Simulation summary

formula	space group	case	lab value	method	remark	result
Ga2NAs	P3m1	-	-	r2SCAN	-	room-temperature resistivity 44.5 μΩ·cm
BePb4SSe4	R3m	-	-	OFR2	-	cell volume per atom 30.9 A^3/atom
Y5Ag	P4/mmm	-	-	LDA	-	density of electronic states g(E) within roughly 0.2 eV on either side of the Fermi level 1.379 states/eV per atom
Zn5S2Te3	I-4m2	-	-	LAK	-	formation energy from the elements -0.76 eV atom⁻¹
RbScCdBr6	P312	-	-	LAK	-	calculated E_gap 3.62 eV
LiSi2P3	Imm2	-	-	r2SCAN	-	cell volume per atom 19.0 A^3/atom
Sr4Ir4AlSnSi2	I4mm	-	-	LAK	-	density of electronic states g(E) within roughly 0.4 eV on either side of the Fermi level 0.478 states/eV per atom
HfSiGe2O8	Pmmm	-	-	PBEsol	-	cell volume per atom 9.9 A^3/atom
WTiSe3Te	P3m1	-1.5% (0001) biaxial strain	-	HSE06+D3(BJ)	-	calculated E_gap 0.00 eV
V2Al	I4/mmm	-	-	PBEsol	-	K_0 159 GPa
Sc6YInO12	R-3	-	-	rVV10	doubtful: it includes the strain energy of another functional's geometry	formation energy from the elements -3.45 eV atom⁻¹
In4AlPSb4	I-4m2	-	-	PET-OMAD-S (machine-learned potential)	-	K_0 46 GPa
CClF3	Cmc21	at 2 gigapascals	-	HSE06+D3	without LO-TO splitting	top zone-centre optical mode 1210 cm⁻¹
ZnS	P42/mnm	-	ZnS (wurtzite, P63mc): size of the birefringence = 0.004 (single crystal, at 1400 nm)	PBEsol	-	birefringence (n_e − n_o) 0.011
Hf2CuPd	Fm-3m	-	-	PET-OMat-S (machine-learned potential)	-	frequency of the lowest Γ-point optical mode (negative values denote imaginary frequencies) 69.40 cm⁻¹
CsInBr3	Imm2	-1.5% (001) biaxial strain	-	PBEsol	-	cell volume per atom 42.3 A^3/atom
LiCuIn2Te4	I-42m	-	-	HSE06	-	cell volume per atom 31.6 A^3/atom
CaP4	P21/c	-	-	r2SCAN	-	density 2.349 g/cm^3; avg. NN distance r_NN 2.308 Å; lattice parameter a 5.721 Å; unit cell dimension b 5.239 Å; c-axis lattice parameter 7.815 Å; angle between the a and c axes of the conventional cell 98.23 °
ZrRhAg2	I4/mmm	-	-	PBEsol	-	K_0 163 GPa
Mg2AuNi	P4/mmm	-	-	PBEsol	-	K_0 95 GPa
VAu	P4/nmm	at 4 gigapascals	-	PBEsol+DMFT	-	maximum dynamically screened moment of a d shell in the paramagnetic state 0.710 μB; largest equal-time local magnetic moment of any d shell 2.046 μB; quasiparticle mass enhancement 1.714
ZnHg3S3Te	Pmn21	-	-	r2SCAN+SOC	-	formation energy from the elements -0.38 eV atom⁻¹
CaLaAuGa	F-43m	-	-	PBEsol	-	C44 32.65 GPa; isotropic Poisson ratio (VRH) 0.325; polycrystalline longitudinal sound velocity 3.505 km s⁻¹; transverse sound velocity v_t of the polycrystalline aggregate 1.786 km s⁻¹; θ_D from elastic constants 204.9 K
Pd3Ag2AuO6	P2/m	-	-	HISS	-	density of electronic states g(E) within roughly 0.4 eV on either side of the Fermi level 0.228 states/eV per atom
PtAg5	P-6m2	-	-	TM	-	calculated E_gap 0.00 eV
HfTe3	P21/m	-	-	LDA	-	cell volume per atom 27.2 A^3/atom
Ti2SnS6	P-3m1	-	-	rVV10	-	cell volume per atom 21.0 A^3/atom
CdSiP2	I-42d	-	-	N12	without LO-TO splitting	top zone-centre optical mode 488 cm⁻¹
α-Zn2V2O7	-	+1.5% shear deformation between [010] and [100]	-	HISS	-	calculated E_gap 4.68 eV
ScLaZnIn	F-43m	-	-	HSE06	-	calculated E_gap 0.00 eV
Sr2Ca4TeSe5	C2/m	-	-	PBEsol	doubtful: it relaxed to a cell whose proportions differ from the given one's by over 8%	cell volume per atom 27.7 A^3/atom
RuO2	P42/mnm	+1% biaxial strain in the (110) plane	unstrained RuO2 (P42/mnm): plasma energy = 5.22 eV (Drude term of Drude-Lorentz fit, bulk)	r2SCAN	-	density of electronic states g(E) within roughly 0.2 eV on either side of the Fermi level 0.504 states/eV per atom; orientationally averaged unscreened plasma frequency 3.364 eV; direction-averaged ρλ 14.41 10⁻¹⁶ Ω m²; energy relative to the unstrained structure 4.397 meV/atom; average in-plane stress (tensile positive) 6.686 GPa